DFT results

Crystal	Symmetry	System	Functional	Result
ordered In0.25Ga0.25Al0.5P	I-42m	(100) facet, 5.6 Å thick	HSE	average nearest-neighbor distance 2.376 Å; height difference between the highest and lowest nuclei in the film 5.182 Å; minimum interatomic distance 2.243 Å
Ti<sub>4</sub>IrCo	P4/mmm, No. 123	(110)-oriented surface, film 8.5 angstroms in thickness	r2SCAN+rVV10	WF 4.24 eV